Crystal; Space group; Theory; Remark; E_f [eV atom⁻¹]; measured
clausthalite (lead selenide); -; r2SCAN; -; -0.68; formation enthalpy = -102.93 kJ/mol
monoclinic GaInO3; Cm; PBEsol; -; -1.72; -
cubic Sc4C3N; Pm-3m; MACE-MPA-0 (machine-learned potential); -; -0.59; -
orthorhombic CoNiCu; Imm2; revPBE; doubtful: it includes the strain energy of another functional's geometry; 0.12; -